Computed values

* NaC3H2O3N3·H2O in P-1: r2SCAN+rVV10 ratio of bulk to shear moduli (K/G) 2.34, speed of sound (longitudinal) 4.97 km s⁻¹, speed of sound (transverse waves) 2.59 km s⁻¹, mean acoustic wave velocity 2.90 km s⁻¹, Debye temperature 409 K, κ_L,min 1.3 W/(m·K)
* Sr3LaPt8 in R3m, no. 160: DFT (r2SCAN) optical dielectric constant (real part, 633 nm) -6.3, imaginary relative permittivity (2nk) at 633 nm 22